Computed values

According to r2SCAN+rVV10, the (001) surface of tetragonal (P42/nmc) HfO2 (indexed on the primitive cell, bare, lowest termination found) (remark: not checked against measurements) has a surface energy of 1.78 J/m².

According to r2SCAN+rVV10, the surface with Miller indices (1̄01) of ZrO₂ in its monoclinic P21/c structure (bare, lowest termination found) (remark: not checked against measurements) has a surface energy of 1.65 J/m².

According to r2SCAN+rVV10, the (001) surface of tetragonal (P42/nmc) Hf0.5Zr0.5O2 (indexed on the primitive cell, bare, lowest termination found) (remark: not checked against measurements) has a surface energy of 1.70 J/m².